Simulation summary

Q: What does PBEsol give for Ni2YbSiGe (I4mm) (+6.75% [100]/[001] shear strain)?
A: The average DOS within approximately ±0.2 eV of the Fermi level is 1.040 states/eV per atom.

Task: estimate the r2SCAN result for ordered CdSe0.5Te0.5 (P-6m2) (under 3 GPa).
Answer: average DOS within approximately ±0.2 eV of the Fermi level 0.094 states/eV per atom

Task: estimate the rVV10 result for B2 AgMg (Pm-3m).
Answer: average DOS within approximately ±0.2 eV of the Fermi level 0.289 states/eV per atom, unscreened plasma energy averaged over polarisation directions 8.428 eV and orientation-averaged ρλ product 9.289 10⁻¹⁶ Ω m²

Task: estimate the PBEsol result for BiAlAg6 (Pmm2).
Answer: average DOS within approximately ±0.2 eV of the Fermi level 0.288 states/eV per atom

Q: What does WC give for PdCoK2F6 (P4/mmm) (remark: doubtful: a missing or small moment may come from starting with too little spin, or none)?
A: The average DOS within approximately ±0.2 eV of the Fermi level is 0.715 states/eV per atom and the DOS spin polarization near EF is -75.74 %.

Q: What does LDA give for ordered NiGe0.25Si0.75 (R3)?
A: The average DOS within approximately ±0.2 eV of the Fermi level is 0.351 states/eV per atom.

Q: What does r2SCAN give for antiperovskite GaCr3N (Pm-3m)?
A: The average DOS within approximately ±0.2 eV of the Fermi level is 0.920 states/eV per atom.

Q: What does PBE give for PdCoMn2Ge2 (P-6m2)?
A: The average DOS within approximately ±0.2 eV of the Fermi level is 0.735 states/eV per atom, the DOS spin polarization near EF is -17.52 % and the max. atomic spin moment ms is 2.869 Bohr magnetons.

Task: estimate the PBE result for SnTiTe4 (P2/m) (uniaxially strained by +2% along [010], zero transverse strain).
Answer: average DOS within approximately ±0.2 eV of the Fermi level 0.534 states/eV per atom

Task: estimate the PBEsol result for PdNi2Co2 (R-3m) (keeping the Co2Ni2Cu lattice).
Answer: average DOS within approximately ±0.2 eV of the Fermi level 1.085 states/eV per atom, DOS spin polarization near EF -69.84 % and max. atomic spin moment ms 1.731 Bohr magnetons

Q: What does TPSS give for BiVO4 (I-4m2) (at 5 GPa)?
A: The average DOS within approximately ±0.2 eV of the Fermi level is 0.078 states/eV per atom.

Task: estimate the LDA result for TiSi (Cmmm) (+1.5% [001] uniaxial strain).
Answer: average DOS within approximately ±0.2 eV of the Fermi level 0.547 states/eV per atom, total energy per atom referenced to zero strain 1.618 meV per atom and uniaxial normal stress (compression negative) 2.739 GPa

Q: What does r2SCAN give for Sn3In (Fm-3m) (+1.6% [111] uniaxial strain)?
A: The average DOS within approximately ±0.2 eV of the Fermi level is 0.570 states/eV per atom, the total energy per atom referenced to zero strain is 0.021 meV per atom and the uniaxial normal stress (compression negative) is -0.503 GPa.

Q: What does PBEsol+D3 give for CaNa4CS (P-6m2) (remark: doubtful)?
A: The average DOS within approximately ±0.2 eV of the Fermi level is 0.123 states/eV per atom.

Task: estimate the r2SCAN result for HfTi4N5 (I4/m).
Answer: average DOS within approximately ±0.2 eV of the Fermi level 0.439 states/eV per atom

Task: estimate the r2SCAN result for Ni3Co3FeMn (P-4m2) (-2% equibiaxial strain in (001)).
Answer: average DOS within approximately ±0.2 eV of the Fermi level 0.561 states/eV per atom, DOS spin polarization near EF -44.24 %, max. atomic spin moment ms 3.572 Bohr magnetons, total energy per atom referenced to zero strain 8.403 meV per atom and mean biaxial stress (tension positive) -6.301 GPa